Simulation summary

| Crystal | Symmetry | Method | Volume [Å³ per atom] |
|---|---|---|---|
| Bi8Se | P-3m1 | r2SCAN+rVV10 | 32.8 |
| TaIrSn | F-43m | r2SCAN+rVV10 | 19.6 |